Computed values

CuZnCr4Se8 in F-43m, (111) surface, ending in Cr over Cu
functional: r2SCAN
work function: 3.9 eV

Ni2BaP4 in I4/mmm, #139, (101) facet, outermost layer NiP, subsurface 2 P
functional: r2SCAN
work function: 5.0 eV

Co2GdSi2 in I4/mmm, #139, (103) facet, outermost layer Co, subsurface Si
functional: r2SCAN
work function: 4.0 eV

GdTe in Fm-3m, (111) surface, ending in half a plane of Gd over Te
functional: r²SCAN+rVV10
work function: 3.2 eV

Ti8C4O3 in C2/m, (010) surface, ending in Ti4C2O2 over Ti4C2O
functional: r2SCAN
work function: 3.3 eV

Al6Mn in Cmcm, #63, (111) facet, outermost layer Al, subsurface Al and Al
functional: r2SCAN
work function: 4.3 eV

Ni2UGe2 in I4/mmm, #139, (001) facet, outermost layer half a plane of U, subsurface Ge
functional: r2SCAN
work function: 2.9 eV

Dy5S7 in C2/m, #12, (001) facet, outermost layer S, subsurface Dy
functional: r2SCAN
work function: 3.6 eV

A15 IrV3, (100) facet, outermost layer V, subsurface V2Ir
functional: r2SCAN
work function: 4.1 eV

Pt2SmSi2 in P4/nmm, #129, (101) facet, outermost layer half a plane of Sm, subsurface PtSi
functional: r2SCAN
work function: 3.3 eV

Al2Tb3 in P42/mnm, #136, (101) facet, outermost layer Tb, subsurface Al
functional: r2SCAN
work function: 3.3 eV

Al5Co6Fe in Cmmm, #65, (001) facet, outermost layer 3 Al, subsurface 3 Co
functional: r2SCAN
work function: 3.7 eV

Al5AuPtSr in Imm2, #44, (011) facet, outermost layer Al, subsurface Au
functional: r2SCAN
work function: 4.5 eV

Ta3As in C2/c, #15, (100) facet, outermost layer Ta, subsurface Ta and Ta
functional: r2SCAN
work function: 3.5 eV

Zr4BN2 in Cmcm, #63, (001) facet, outermost layer ZrB, subsurface Zr
functional: r2SCAN
work function: 2.9 eV

ZnHg4Te5 in R3m, #160, (01-12) facet, outermost layer Te, subsurface Hg, Te, Hg and Te
functional: r²SCAN+rVV10
work function: 5.3 eV

BeB12C2 in R-3m, (0001) surface, ending in 3 B over C
functional: r2SCAN
work function: 5.0 eV

Pt6HfMg in P4/mmm, #123, (112) facet, outermost layer Pt6HfMg, subsurface Pt6HfMg
functional: r2SCAN
work function: 5.0 eV

La4AsSe3 in I4/mmm, #139, (101) facet, outermost layer LaSe, subsurface LaAs
functional: r²SCAN+rVV10
work function: 2.4 eV

Bi2PtY5 in Pnma, #62, (001) facet, outermost layer 2 Y, subsurface Y
functional: r²SCAN+rVV10
work function: 3.1 eV

SrB6 in Pm-3m, (110) surface, ending in half a plane of SrB2 over 2 B
functional: r2SCAN
work function: 3.4 eV
lab value: SrB6 (Pm-3m): work function 2.67 eV (Richardson constant 0.14 A/cm2K2)

SnHgSe in P3m1, #156, (10-10) facet, outermost layer Se, subsurface Sn
functional: r²SCAN+rVV10
work function: 5.1 eV

GaAuHf in P-6m2, #187, (10-11) facet, outermost layer Au, subsurface Hf
functional: r2SCAN
work function: 4.3 eV

Sn6NiCa2 in Amm2, #38, (011) facet, outermost layer Sn, subsurface Sn and Ni
functional: r2SCAN
work function: 4.3 eV